Calculated properties

At the r2SCAN meta-GGA level, BiMg2VO6 (Pnma) shows a maximum polar-mode LO frequency ω<sub>LO</sub> of 970 cm-1.